DFT results

Pt vacancies on Si-terminated Pt2Si(110) (I4/mmm), without reconstruction, thermodynamically most stable termination | PBEsol (remark: not checked against measurements) | effective formation energy (against the bulk, stoichiometric crystal at 300 °C): 0.59 eV
Ni adatom on Ni/Si-terminated δ-Ni2Si(101), without reconstruction, thermodynamically most stable termination | RPBE (remark: not checked against measurements; uses lower magnetic states in which it wasn't relaxed) | effective formation energy (against the bulk, stoichiometric crystal at 300 °C): 0.49 eV